Computed values

trigonal Cs2NaAlI6 (P-3m1) by LDA => harmonic mean of the directional hole effective masses 1.073 m0